First-principles data

According to PW6B95-D3(BJ)//ωB97X-D3(BJ), the reactant complex of the gas-phase oxidative addition Pt(CH3)2(cod) + HF → PtH(CH3)2(cod)F (singlet; cod: 1,5-cyclooctadiene) (remark: not checked against measurements) has an enthalpy relative to the separated reactants at 298 K of -29.1 kJ/mol.

At the LAK on r2SCAN geometries level, an O atom (bonded to 4 In; 3.13 Å from the defect) at an O vacancy holding one H (charge +1; as H on metal; the missing O was bonded to 4 In; nearest metals In at 2.1 Å, In at 2.2 Å, In at 2.3 Å, In at 2.8 Å and In at 3.8 Å) in amorphous InGaZnO_x (In/Ga/Zn molar ratio 4/1/1) (remark: such values missed their lab check; a learned potential made the glass; the sign means little, as η is near 1) shows an electric quadrupole coupling constant C_Q of the O-17 nucleus of 2.50 MHz.

At the DFT-LDA level, Hf$_{0.75}$Zr$_{0.25}$O$_{2}$ in the tetragonal P42/nmc phase with 3.12% silicon substitution on the cation sublattice (zero stress, one Hf$_{23}$Zr$_{8}$SiO$_{64}$ special quasirandom structure (SQS)) (remark: not checked against measurements) shows a min(a$_{pc}$, b$_{pc}$, c$_{pc}$) of 5.005 angstrom, a length of the middle pseudocubic axis of 5.007 angstrom and a longest pseudocubic lattice parameter of 5.091 angstrom.

According to PBEsol + non-self-consistent spin-orbit coupling on rescaled r2SCAN geometries, a free-standing 0.65 nm diameter [110] nanowire of Pt2Si (I4/mmm) (12 atoms per repeat, as Pt8Si4) (remark: partly reconstructed from the ideal cut) has a density of states at the Fermi level of 0.337 states/(eV atom).

According to r2SCAN+rVV10, the band of the rock of GeH3 bonded to Ge (2 modes per cell) at the reacting site after the step GeH4(g) → GeH3* + H* (at two bonded surface atoms (bare Ge and bare Ge)) on otherwise H-covered Ge(110) (1.4 nm² cell) (remark: not checked against measurements; the product may have lower forms) has a per-cell infrared absorption intensity for light polarized normal to the surface of 1.8 km/mol.

According to r2SCAN+rVV10, monoclinic ZrO$_{2}$, space group P21/c, with La on 12.5% and W on 6.25% of cation sites (zero stress, one Zr$_{26}$La$_{4}$W$_{2}$O$_{64}$ special quasirandom structure (SQS)) (remark: the monoclinic phase is strongly distorted) has an average dynamical charge of La, Born (transverse) of 4.31 e, an average dynamical charge of Zr, Born (transverse) of 5.38 e, an average dynamical charge of W, Born (transverse) of 7.19 e and an average dynamical charge of O, Born (transverse) of -2.68 e.

According to r2SCAN meta-GGA, wurtzite ZnO with Sn on 2.08% of the cation sites and compensating vacancies on 2.08% of the cation sites (stress-free, one quasi-random Zn46SnO48 cell) (remark: the same calculation in HSE06 missed its lab check) has a computed energy band gap (counting any defect levels) of 0.92 eV.

According to ωB97X-D3(BJ), the transition state of the gas-phase protolysis SiH(N(CH3)2)(OCH3)2 + CH3OH → Si(N(CH3)2)(OCH3)3 + H2 (on the singlet potential energy surface) has an imaginary frequency ν‡ (absolute value) of 1102 1/cm, a r(Si–H) for the extra bond linking the two reactants of 1.90 angstrom, a Si-H MBO (additional reactant–reactant bond) of 0.15 and a net Hirshfeld charge on the first reactant moiety of -0.11 e.

At the r2SCAN + T-matrix and Boltzmann transport level, Ni on Ga's site in α-Ga2O3 (R-3c) (charge -1, 2 unpaired electrons, no free-carrier scattering, 1e20 defects/cm³, averaged over directions) (remark: this method missed its lab check on dopants that give free carriers; leaves out scattering by the defect's spin or reorientation) shows a lattice thermal conductivity κ$_{L}$ at 300 K in the mass-only approximation for defect scattering of 16.3 W/(m K).

At the r2SCAN meta-GGA level, Re migration by the interstitial mechanism in Mo3Si (Pm-3n) shows a q$_{Bader}$(Re) at the transition state of -1.11 e, a transition-state rhenium magnetic moment of 0 μ_B, a transition-state relaxation volume of 27.6 Å3, a closest Re-Si contact in the saddle-point configuration of 2.18 angstrom and a closest Re-Mo contact in the saddle-point configuration of 2.31 angstrom.

At the RPBE on r2SCAN geometries level, vacancy-mediated migration of Mo in Pd$_{2}$Si (P$\bar{6}$2m, hexagonal) (substitutional on the Pd site, paired with a Pd vacancy, chemical potentials limited by the elemental phases or spontaneous vacancy formation, competing compounds neglected) (remark: the same calculation in r2SCAN missed its lab check; diffusion in real samples may be far faster) shows a Q with thermal equilibrium vacancies (Pd-rich limit) of 2.62 eV and a Q with thermal equilibrium vacancies (Si-rich limit) of 1.63 eV.

According to rev-vdW-DF2, Si$_{3}$H$_{8}$ adsorbed on (111)-oriented, Ni/Si-terminated NiSi after prior adsorption of 1.7 CH$_{2}$CHCH$_{2}$ per nm² (surface cell area 1.16 nm²) (remark: this method missed its lab check on clean surfaces) has an E$_{ad}$ (negative = bound) of -0.63 eV.

At the HSE06 hybrid DFT level, a pair made of Zr substituting for La and F substituting for O in hexagonal La$_{2}$O$_{3}$ (P$\bar{3}$m1, trigonal) (charge +1, spin 1/2, on the O site with 6 La at a mean 2.73 Å, about C1 symmetry, nucleus: La with 7 O at 2.34 to 2.78 Å, 6.39 Å from the atom with the most spin) (remark: hardly checked against measurements for such a metal; the isotropic part lacks core polarization) shows a ¹³⁹La isotropic hyperfine coupling constant of 13.1 MHz and a b(¹³⁹La) (A∥ = a$_{iso}$ + 2b) of -0.23 MHz.

At the PBEsol ΔSCF on r2SCAN+rVV10 geometries level, a surface Cu atom (bonded to 8 Cu, and to F of the adsorbate; 0.1 Å above the adsorbate-free surface's top heavy atom; one of 4 alike) beside reacted NF3 (split into FN (on Cu) and 2 × F (on Cu)) on adsorbate-free Cu (100) facet (adsorbed at an areal density of 0.99/nm²) (remark: its lab check passed, but had no case like this; other products may be lower) shows a Cu 2p3/2 binding energy (referenced to the Fermi level, calibrated to one measured line) of 932.17 eV and a Cu 2p3/2 core-level shift with respect to the substrate line of -0.64 eV.

According to r2SCAN on r2SCAN+rVV10 geometries, an F atom (bonded to H, and to Hf of the surface; donating an H bond to F) of intact adsorbed HF on surface-fluorinated ($\bar{1}$11)-oriented monoclinic HfO$_{2}$ (fluorine areal density 18.3 nm⁻²) (adsorbed at an areal density of 0.76/nm²) (remark: the surface is metastable, as it has a lower form; a bond of the surface opens) has a ground-state q$_{Bader}$(F) of -0.78 e, a Bader atomic charge q(F) in the core-hole final state, hole charge counted of 0.00 e and an extra electrons in the adsorbate's Bader volumes with the core hole relative to the ground state (overestimate of charge transfer) of 0.19.

At the harmonic transition-state theory on optB88-vdW//rev-vdW-DF2 level, CH$_{2}$C(O)CCHC* → CHC(O)CCHC* + H* on Ir(100) (remark: the same calculation in rev-vdW-DF2 missed its lab check on barriers) shows a log10 of the forward rate coefficient in s⁻¹ at 200 °C of 10.7, a log10 of the forward rate coefficient in s⁻¹ at 300 °C of 11.3, a log10 of the forward rate coefficient in s⁻¹ at 400 °C of 11.7 and a log10 k$_{b}$ (s⁻¹ per site, unit coverages) at 300 °C of 6.4.

At the HSE06 ΔSCF on r2SCAN geometries level, a pair made of vanadium substituting for Si and Ge substituting for Si in 4H-SiC (4H polytype, charge +1, on the Si site with 4 C at 1.89 to 1.90 Å and the Si site with 4 C at 1.88 to 1.89 Å, atom: V with 4 C at 1.92 Å, part of the defect) (remark: such values missed their lab check, which had only other elements) shows a core-level shift of the V 2p binding energy, referenced to vanadium (V) substituting for Si in charge state +1 of 0.03 eV.

At the HSE06 ΔSCF level, a Si atom (bonded to 3 O at 1.58 to 1.69 Å and 1 Si at 2.39 Å; 1.4 Å from the defect's centre; 2.0 Å into the amorphous SiO2 from the interface) at an O vacancy (charge 0; 3.2 Å into the amorphous SiO2 from the interface) in a stack of amorphous InGaZnO$_{4}$ capped with amorphous SiO$_{2}$ (remark: atoms' shifts narrowly missed their lab check; one small model of the interface; the frozen core made Si's shifts 12% too large in test molecules) shows a Si 2p binding energy shift with respect to the same atom without the defect of -0.58 eV.

According to r2SCAN meta-GGA, a Ga atom (bonded to 5 O; 3.34 Å from the defect) at an O vacancy with one H 2.1 Å away (charge -1; as H on metal; the missing O was bonded to 1 In and 2 Ga; the metals nearest to the vacant site are Ga at 1.4 Å, In at 1.7 Å, Ga at 2.5 Å, Ga at 3.4 Å and Ga at 3.4 Å) in amorphous In-Ga oxide (In:Ga = 1:1) (remark: not checked against measurements; a learned potential made the glass; the structure isn't a minimum in HSE06; metals trap two of the electrons, and in HSE06 such forms are almost never as stable as charge +1; without the cell's charged background, about 0.2 eV higher per unit of positive charge; with the core hole its sign may differ) has an initial-state ΔBE(Ga 1s) vs. the Ga mean in the defect-free film of -0.33 eV and an initial-state gallium 1s core-electron binding energy minus that of the same atom without the defect of -0.10 eV.

According to binary-encounter-Bethe (BEB) theory on G0W0 levels//ωB97X-D3(BJ), gaseous Fe(cod) (name: (1,5-cyclooctadiene)iron) (remark: not checked against measurements; spin-contaminated) has a total electron impact ionisation cross-section at 50 eV of 26.2 Å², a total electron impact ionisation cross-section at 70 eV of 27.6 Å², a total electron impact ionisation cross-section at 100 eV of 27.0 Å², a total electron impact ionisation cross-section at 200 eV of 21.8 Å², a total electron impact ionisation cross-section at 500 eV of 13.1 Å² and a total electron impact ionisation cross-section at 1000 eV of 8.06 Å².

According to HSE06 on r2SCAN geometries, an O atom (bonded to 4 Zn; 2.66 Å from the defect) at an O vacancy with one H 2.5 Å away (charge -1; as H on metal; the missing O was bonded to 1 In and 3 Zn; the metals nearest to the vacant site are Zn at 1.5 Å, Zn at 1.7 Å, In at 2.1 Å, Zn at 2.1 Å and Zn at 3.1 Å) in a-In-Zn-O (cation ratio In:Zn = 1:3) (remark: such values missed their lab check; a learned potential made the glass; it may ionize in a larger cell; metals trap two of the electrons, and in HSE06 such forms are almost never as stable as charge +1) has an electric quadrupole coupling constant C_Q of the O-17 nucleus of -1.24 MHz.

According to HSE06-D3(BJ)//r2SCAN+rVV10, the reaction SiHCl* → SiH* + Cl* (decomposition of an adsorbed fragment; the group's Cl moves to a surface Si atom that is two bonds from its site) bridging the two atoms of one dimer (Si and Si) on otherwise clean Si0.5Ge0.5(001)-2×1, strained to the lattice of Si (−2.0%) (2.36 nm² cell) (remark: not checked against measurements; one random arrangement of the alloy) has an energy of reaction of 0.10 eV.

According to r2SCAN ΔSCF, an interstitial Ag atom in alpha-Al$_{2}$O$_{3}$ (R$\bar{3}$c, rhombohedral) (charge +1, atom: Al with 6 O at 1.82 to 2.08 Å and 1 Ag at 2.25 Å, 2.3 Å from the defect) (remark: such values missed their lab check, which had only other elements; metastable, as the same atoms form a lower defect) has a ΔE$_{B}$(Al 2p) relative to the perfect crystal of 0.63 eV, an Al 2p initial-state CLS vs. defect-free bulk of 0.86 eV and a final-state contribution to the Al 2p core-level shift relative to the perfect crystal of -0.23 eV.

At the r2SCAN-D4/SMD//B3LYP-D4 with no outer waters level, the displacement of 2 H$_{2}$O from aqueous [Ga(H$_{2}$O)$_{6}$]³⁺ by one C$_{5}$H$_{8}$NO$_{2}$⁻ anion to form [Ga(C$_{5}$H$_{8}$NO$_{2}$)(H$_{2}$O)$_{4}$]²⁺ (ligand, in any protonation state: L-prolinate) (remark: the same calculation in ωB97M-V/SMD missed its lab check; the method's mean absolute error on like measurements is 10.1 log units) shows a common logarithm of the equilibrium binding constant at 25 °C of 21.5.

At the ωB97M-V//ωB97X-D3(BJ) level, the reactant complex of the gas-phase protolysis RuF5 + (CH3)2NNH2 → Ru(CH3N(CH3)NH)F4 + HF (quartet) (remark: not checked against measurements; spin-contaminated) shows an enthalpy relative to the separated reactants at 298 K of -190.7 kJ/mol.

At the rev-vdW-DF2 level, the reaction Ru(cymene)(chd)* → Ru(cyclo[CH2CHCHCHCHCH])(cymene)* + H* on Ru(10-15) precovered with 5.9 CO per nm² (1.69 nm² cell, chd: 1,3-cyclohexadiene, cymene: p-cymene) (remark: this method missed its lab check on clean surfaces' barriers; the barrier may be too high, as the path starts above the reactants' lowest state) shows a transition-state energy relative to that on the clean surface, both referenced to the gas phase of 1.70 eV.

At the PBEsol ΔSCF on r2SCAN geometries level, a pair made of O substituting for P and Be substituting for In in zinc-blende InP (F$\bar{4}$3m, cubic) (charge 0, atom: O with 3 In at 2.18 Å, part of the defect) (remark: such values missed their lab check; one k-point can split like atoms by about 0.3 eV) shows an O 1s core-level binding energy shift relative to substitutional O on the P site in charge state +1 of -0.74 eV.

At the r2SCAN meta-GGA level, Si (P6$_{3}$/mmc, hexagonal) (hexagonal-diamond structure, in tension along [10-10], other stresses relaxed) shows a ΔV/V$_{0}$ at 1% tensile strain of 0.6 %, a ΔV/V$_{0}$ at 2.5% tensile strain of 1.6 %, a ΔV/V$_{0}$ at 5% tensile strain of 3.3 %, a ΔV/V$_{0}$ at 7.5% tensile strain of 5.0 %, a ΔV/V$_{0}$ at 10% tensile strain of 6.7 % and a ΔV/V$_{0}$ at 12.5% tensile strain of 8.4 %.

According to G0W0@ωB97X-D3(BJ)//ωB97X-D3(BJ), gaseous SbO2Br (name: bromodioxoantimony) has an ionization energy of occupied level 1, counted from the highest, degenerate levels grouped of 11.5 eV.

At the RPBE on rescaled rev-vdW-DF2 geometries level, Ir substituting for one Si atom at a depth of 0.7 Å in Si/Ti-terminated TiSi(210) (b shortest, a longest axis (b < c < a)) (remark: the same calculation in rev-vdW-DF2 missed its lab check on pure metals) shows a formation energy of substitutional Ir on the Si site (referenced to the elemental solids) of 0.33 eV and a solute segregation energy (zero at the corresponding site 5.0 Å deep, negative where this site is more stable) of -0.30 eV.

According to rev-vdW-DF2, CH$_{2}$C(C)CH* → CH$_{2}$CC* + CH* on Al/Ru-terminated RuAl(110) (remark: not checked against measurements) has a reaction energy at infinite separation of the adsorbed species of -0.52 eV.

According to r2SCAN+rVV10, the reaction NH2(surface) + 1/2 Cl2(g) → Cl(surface) + 1/2 N2(g) + H2(g) on GaN(0001) with every outermost Ga singly capped (NH$_{2}$:NH$_{3}$ = 3:1), following NH$_{2}$ → Cl ligand exchange at 5.7 nm⁻² (1.05 nm² surface cell) (remark: not checked against measurements; the polar slab has an unscreened field) has a mean energy change of the reaction on going from zero to this coverage of -0.96 eV.